wurtzite GaN (space group No. 186), Bi replacing Ga, defects of charge +2 at 1×10²⁰ cm⁻³, no scattering by free electrons or holes, mean over crystal directions / PBEsol (partly with r²SCAN force constants) + T-matrix and Boltzmann transport (remark: the same calculation in r2SCAN missed its lab check on dopants that give free carriers; the defect's scattering is probably a little low; from a small supercell, whose images affect the defect strongly) / lattice thermal conductivity (LTC) at T = 200 K 118 W/(m·K) / lattice thermal conductivity (LTC) at T = 400 K 71.0 W/(m·K) / lattice thermal conductivity (LTC) at T = 600 K 52.9 W/(m·K)
cubic C (space group No. 227), substitutional Se, charge state +1, 1 unpaired electron, free-carrier scattering neglected, defect concentration 1 × 10²⁰ cm⁻³ / PBEsol (partly with r²SCAN force constants) + T-matrix and Boltzmann transport (remark: the same calculation in r2SCAN missed its lab check on dopants that give free carriers; leaves out scattering by the defect's spin or reorientation; from a small supercell, whose images affect the defect strongly) / lattice thermal conductivity (LTC) at T = 200 K 431 W/(m·K) / lattice thermal conductivity (LTC) at T = 400 K 333 W/(m·K) / lattice thermal conductivity (LTC) at T = 600 K 325 W/(m·K)
bixbyite In<sub>2</sub>O<sub>3</sub>, Au replacing In, 1 × 10²⁰ cm⁻³ neutral defects on S<sub>6</sub> indium sites / r²SCAN + T-matrix and Boltzmann transport (remark: this method missed its lab check) / lattice thermal conductivity (LTC) at T = 200 K 18.8 W/(m·K) / lattice thermal conductivity (LTC) at T = 400 K 8.79 W/(m·K) / lattice thermal conductivity (LTC) at T = 600 K 5.98 W/(m·K)
c-BAs, P at an interstitial site, q = +1, defect density 1×10²⁰ cm⁻³, without phonon-carrier scattering / PBEsol (partly with r²SCAN force constants) + T-matrix and Boltzmann transport (remark: the same calculation in r2SCAN missed its lab check on dopants that give free carriers; from a small supercell, whose images affect the defect strongly) / lattice thermal conductivity (LTC) at T = 200 K 92.7 W/(m·K) / lattice thermal conductivity (LTC) at T = 400 K 75.4 W/(m·K) / lattice thermal conductivity (LTC) at T = 600 K 65.4 W/(m·K)
α-Al<sub>2</sub>O<sub>3</sub>, Fe at an interstitial site, q = +3, S = 1/2, no electron-phonon scattering, defect density 1e20 cm⁻³, orientational average / PBEsol (partly with r²SCAN force constants) + T-matrix and Boltzmann transport (remark: the same calculation in r2SCAN missed its lab check on dopants that give free carriers; the defect's scattering is probably a little low; leaves out scattering by the defect's spin or reorientation; sensitive to a small gap between the defect's levels) / lattice thermal conductivity (LTC) at T = 200 K 42.5 W/(m·K) / lattice thermal conductivity (LTC) at T = 400 K 19.8 W/(m·K) / lattice thermal conductivity (LTC) at T = 600 K 13.6 W/(m·K)
wurtzite InN (space group P63mc), vacancy on N's site, charge +1, no free-carrier scattering, 1e20 defects/cm³, averaged over directions / r²SCAN + T-matrix and Boltzmann transport (remark: this method missed its lab check on dopants that give free carriers; the defect's scattering is probably a little low; a lower structure may have been missed; this charge state may not be the stable one) / lattice thermal conductivity (LTC) at T = 200 K 54.2 W/(m·K) / lattice thermal conductivity (LTC) at T = 400 K 32.7 W/(m·K) / lattice thermal conductivity (LTC) at T = 600 K 24.0 W/(m·K)
zinc-blende InAs (space group F-43m), interstitial Al, charge +3, no free-carrier scattering, 1e20 defects/cm³ / HSE06 (partly with r²SCAN force constants) + T-matrix and Boltzmann transport (remark: the same calculation in r2SCAN missed its lab check on dopants that give free carriers; the defect's scattering is probably a little low) / lattice thermal conductivity (LTC) at T = 200 K 21.1 W/(m·K) / lattice thermal conductivity (LTC) at T = 400 K 11.6 W/(m·K) / lattice thermal conductivity (LTC) at T = 600 K 7.91 W/(m·K)
BN (space group F-43m), interstitial Ti, neutral, 1e20 defects/cm³ / PBEsol (partly with r²SCAN force constants) + T-matrix and Boltzmann transport (remark: the same calculation in r2SCAN missed its lab check; from a small supercell, whose images affect the defect strongly) / lattice thermal conductivity (LTC) at T = 200 K 503 W/(m·K) / lattice thermal conductivity (LTC) at T = 400 K 232 W/(m·K) / lattice thermal conductivity (LTC) at T = 600 K 194 W/(m·K)
rutile SnO<sub>2</sub>, Ni at an interstitial site, defect conc. 1E20/cm3, q = +2, 2 unpaired e⁻, directional avg., excl. free-carrier scattering / r²SCAN + T-matrix and Boltzmann transport (remark: this method missed its lab check on dopants that give free carriers; the defect's scattering is probably a little low; leaves out scattering by the defect's spin or reorientation) / lattice thermal conductivity (LTC) at T = 200 K 48.0 W/(m·K) / lattice thermal conductivity (LTC) at T = 400 K 25.1 W/(m·K) / lattice thermal conductivity (LTC) at T = 600 K 17.2 W/(m·K)
3C-SiC (space group No. 216), In replacing C, 1 × 10^20 defects per cm^3, each with charge +1 and 2 unpaired electrons, no phonon scattering by free carriers / PBEsol (partly with r²SCAN force constants) + T-matrix and Boltzmann transport (remark: the same calculation in r2SCAN missed its lab check on dopants that give free carriers; the defect's scattering is probably a little low; leaves out scattering by the defect's spin or reorientation; may not be converged in the phonon mesh; rough, as its electronic state depends on the k-points) / lattice thermal conductivity (LTC) at T = 200 K 160 W/(m·K) / lattice thermal conductivity (LTC) at T = 400 K 111 W/(m·K) / lattice thermal conductivity (LTC) at T = 600 K 86.2 W/(m·K)
zinc-blende AlAs (space group F-43m), Cr on Al's site, charge -1, 4 unpaired electrons, no free-carrier scattering, 1e20 defects/cm³ / r²SCAN + T-matrix and Boltzmann transport (remark: this method missed its lab check on dopants that give free carriers; the defect's scattering is probably a little low; leaves out scattering by the defect's spin or reorientation) / lattice thermal conductivity (LTC) at T = 200 K 28.6 W/(m·K) / lattice thermal conductivity (LTC) at T = 400 K 19.2 W/(m·K) / lattice thermal conductivity (LTC) at T = 600 K 14.7 W/(m·K)
diamond cubic Si (space group No. 227), substitutional Br, charge state +2, 1 unpaired electron, free-carrier scattering neglected, defect concentration 1 × 10²⁰ cm⁻³ / HSE06 (partly with r²SCAN force constants) + T-matrix and Boltzmann transport (remark: the same calculation in r2SCAN missed its lab check on dopants that give free carriers; leaves out scattering by the defect's spin or reorientation; from a small supercell, whose images affect the defect strongly; rough, as an atom is too loosely held to be harmonic) / lattice thermal conductivity (LTC) at T = 200 K 78.6 W/(m·K) / lattice thermal conductivity (LTC) at T = 400 K 48.0 W/(m·K) / lattice thermal conductivity (LTC) at T = 600 K 35.6 W/(m·K)